DFT results

[r2SCAN ΔSCF] InGaZnO4 in a low-density amorphous state at 5.53 g/cm³, O atom (of a hydroxyl; neighbours Zn at 1.93 Å (which has 4 O), Zn at 1.98 Å (5 O); H at 0.973 Å; 0.97 Å from the defect) at interstitial H (charge -1; as a hydroxyl; nearest metals Zn at 2.4 Å, Zn at 2.6 Å, In at 2.8 Å, Zn at 3.2 Å and In at 3.3 Å) (remark: a learned potential made the glass; metals trap two of the electrons, and in HSE06 such forms are almost never as stable as charge +1; without the cell's charged background, about 0.2 eV higher per unit of positive charge): O 1s chemical shift in binding energy, referenced to the average of all O sites in the defect-free film = 0.64 eV